DFT results

CoIn2 in Fm-3m by r2SCAN → net magnetization 0.00 Bohr magnetons per atom
ScRh3Al2 in P-3m1 by r2SCAN → net magnetization 0.00 Bohr magnetons per atom
Ag2CdBr4 in I-42m by r²SCAN+rVV10 → net magnetization 0.00 Bohr magnetons per atom
La8GeSb5 in I-4 by r²SCAN+rVV10 → net magnetization 0.00 Bohr magnetons per atom